Simulation summary

Compound	Symmetry	Method	Remark	Maximum zone-center phonon frequency (no LO-TO splitting) [cm^-1]
LaYInGa	P4mm	PBEsol	without LO-TO splitting	147
BeZnS2	Pmc21	PET-OMAD-S (machine-learned potential)	without LO-TO splitting	580